DFT results

With DFT-PBE, we obtain for Sc5AlN6 [C2/m, #12] a lattice parameter a of 13.76 Å, a cell parameter along the b axis of 3.152 Å, a c-axis lattice parameter of 6.295 Å, a density of 4.196 g/cm³, a mean nearest-neighbour distance of 2.194 Å and a conventional unit cell angle β of 103.2 deg. Calculations on In3NAsSb [P3m1, #156] with DFT-PBE yield a lattice parameter a of 4.172 Å and a c-axis lattice parameter of 10.65 Å. Calculations on the point defect Pb_{Sb} in Sb2S3 (diantimony trisulfide) [R-3m, #166] (biaxial ε∥ = -0.5% on (0001), 7.14% Pb) with PBE+D3(BJ) yield a lattice parameter a of 3.863 Å, a c-axis lattice parameter of 27.36 Å, an average bond length at the dopant site (6 nearest neighbors) of 2.925 Å and a per-atom volume change ΔV/V0 of 0.098 %. With DFT-PBEsol, we obtain for Sc substituting for Sr in Sr2ZrSnO6 [I4/m] (1 in 6) a lattice parameter a of 5.677 Å, a c-axis lattice parameter of 8.254 Å and a per-atom volume change ΔV/V0 of -1.531 %. Calculations on the point defect Cd_{Cu} in stannite Cu2HgGeS4 [I-42m, #121] (doped with 25% cadmium) with DFT-r2SCAN yield a lattice parameter a of 5.724 Å, a c-axis lattice parameter of 10.37 Å, an average bond length at the dopant site (4 nearest neighbors) of 2.549 Å and a per-atom volume change ΔV/V0 of 6.645 %. Calculations on B2 LiMg with DFT-PBE yield a lattice parameter a of 3.429 Å, a density of 1.287 g/cm³, a mean nearest-neighbour distance of 2.970 Å and a mean interatomic distance between magnesium and its 8 nearest neighbouring atoms of 2.970 Å. With DFT-r2SCAN, we obtain for ordered Sc0.5Ga0.5N [P3m1, #156] a lattice parameter a of 3.373 Å, a c-axis lattice parameter of 5.266 Å, a density of 4.568 g/cm³, a mean nearest-neighbour distance of 1.990 Å and a smallest interatomic separation of 1.946 Å. With DFT-PBE, we obtain for the point defect C_{N} in w-indium mononitride (doped with 25% carbon) a lattice parameter a of 3.577 Å, a c-axis lattice parameter of 5.917 Å, an average bond length at the dopant site (4 nearest neighbors) of 2.231 Å and a per-atom volume change ΔV/V0 of 1.861 %. With DFT-PBE, we obtain for HfTi2N3 [Immm, #71] a lattice parameter a of 3.092 Å, a cell parameter along the b axis of 4.370 Å, a c-axis lattice parameter of 9.263 Å, a density of 8.390 g/cm³, a mean nearest-neighbour distance of 2.149 Å and a smallest interatomic separation of 2.131 Å. Experiment gives unstrained WO3 (α (tetragonal), P4/nmm) a = 5.25, c = 3.915 Å (phase stable 720 to 900 C). With DFT-PBEsol, we obtain for alpha-tungstia [P4/nmm, #129] (at a (001) biaxial strain of -1%) a lattice parameter a of 5.284 Å and a c-axis lattice parameter of 3.956 Å. With DFT-r2SCAN, we obtain for W5Mo [Cmmm, #65] a lattice parameter a of 3.169 Å, a cell parameter along the b axis of 4.487 Å, a c-axis lattice parameter of 13.44 Å, a density of 17.64 g/cm³, a mean nearest-neighbour distance of 2.743 Å and a smallest interatomic separation of 2.740 Å. Calculations on the point defect Ga_{Ge} in ordered Ge0.125Si0.875 [Pmm2, #25] (on 1 of 4 sublattice sites) with DFT-PBEsol yield a lattice parameter a of 3.859 Å, a cell parameter along the b axis of 7.720 Å, a c-axis lattice parameter of 5.465 Å, an average bond length at the dopant site (4 nearest neighbors) of 2.381 Å and a per-atom volume change ΔV/V0 of 0.043 %. With r²SCAN+D3(BJ), we obtain for the point defect Sb_{Te} in HfZrSe3Te [P3m1, #156] (on 1 of 4 sublattice sites) a lattice parameter a of 3.790 Å, a c-axis lattice parameter of 12.74 Å, an average bond length at the dopant site (3 nearest neighbors) of 2.935 Å and a per-atom volume change ΔV/V0 of -0.770 %. With DFT-PBEsol, we obtain for the point defect Li_{Pd} (11-fold site) in Pd6GeSi2 [P31m, #157] (on 1 of 18 sublattice sites) a lattice parameter a of 6.564 Å, a c-axis lattice parameter of 3.413 Å, an average bond length at the dopant site (11 nearest neighbors) of 2.780 Å and a per-atom volume change ΔV/V0 of -0.104 %. Calculations on As substituting for C (site 3 of 6) in TaSiC2 [P3m1] (1 in 18) with DFT-PBEsol yield a lattice parameter a of 3.200 Å, a c-axis lattice parameter of 16.84 Å, an average bond length at the dopant site (4 nearest neighbors) of 2.441 Å and a per-atom volume change ΔV/V0 of 2.482 %. With DFT-r2SCAN, we obtain for the point defect Ge_{Al} in ScAlO3 (scandium orthoaluminate) [R3c, #161] (on 1 of 8 sublattice sites) a lattice parameter a of 5.109 Å, a c-axis lattice parameter of 13.32 Å, an average bond length at the dopant site (6 nearest neighbors) of 2.054 Å and a per-atom volume change ΔV/V0 of 2.734 %. Calculations on ordered Cd0.75Zn0.25S [P-43m, #215] with DFT (LDA) yield a lattice parameter a of 5.653 Å. With DFT-r2SCAN, we obtain for Zr substituting for Th in ThRhGa [P-62m] (16.7% Zr) a lattice parameter a of 7.145 Å, a c-axis lattice parameter of 4.018 Å, an average bond length at the dopant site (11 nearest neighbors) of 3.043 Å and a per-atom volume change ΔV/V0 of -2.678 %. With rVV10, we obtain for NbWS4 [P-6m2, #187] a lattice parameter a of 3.291 Å and a c-axis lattice parameter of 12.34 Å. Calculations on the point defect Sb_{N} (site 2 of 6) in ordered In0.5Al0.5N [Cm, #8] (on 1 of 18 sublattice sites) with DFT-PBE yield a lattice parameter a of 11.32 Å, a cell parameter along the b axis of 3.395 Å, a c-axis lattice parameter of 9.643 Å, an average bond length at the dopant site (4 nearest neighbors) of 2.481 Å and a per-atom volume change ΔV/V0 of 6.269 %. Calculations on the point defect Ga_{Si} (site 1 of 2) in SnGeSi2O8 [Cmm2, #35] (on 1 of 4 sublattice sites) with DFT-PBE yield a lattice parameter a of 6.303 Å, a cell parameter along the b axis of 6.400 Å, a c-axis lattice parameter of 5.878 Å, an average bond length at the dopant site (6 nearest neighbors) of 1.982 Å and a per-atom volume change ΔV/V0 of 3.640 %. Calculations on the point defect Cd_{In} in Ir3In [Pm-3m, #221] (on 1 of 8 sublattice sites) with DFT-r2SCAN yield a lattice parameter a of 3.959 Å, an average bond length at the dopant site (12 nearest neighbors) of 2.802 Å and a per-atom volume change ΔV/V0 of -0.102 %. Experimentally, ScCu2In (Fm-3m) has a = 6.362 Å (MnCu2Al type). With DFT-PBE, we obtain for Heusler ScCu2In [Fm-3m] a lattice parameter a of 6.430 Å, a density of 7.169 g/cm³, a mean nearest-neighbour distance of 2.784 Å and a smallest interatomic separation of 2.784 Å. Calculations on TaNbP4 [Cm] with DFT-PBEsol yield a lattice parameter a of 8.822 Å, a cell parameter along the b axis of 3.245 Å, a c-axis lattice parameter of 7.479 Å, a density of 7.062 g/cm³, a mean nearest-neighbour distance of 2.446 Å and a conventional unit cell angle β of 119.1 deg.